r2SCAN gives a Hg substitutional on Al (Hg<sub>Al</sub>) in rhombohedral perovskite LaAlO<sub>3</sub> (1 in 14) a net spin moment of the cell of 1 μB and a largest spin moment on one atom of 0.248 μB. r2SCAN gives a Se substitutional on Br (Se<sub>Br</sub>) in cubic Br6 Cs2 Mo1 [#225] (1 in 24) a density of states within about 0.4 eV of the Fermi level of 0.257 states/eV per atom, a spin polarisation near the Fermi level of 98.56 %, a net spin moment of the cell of 7 μB and a largest spin moment on one atom of 1.633 μB.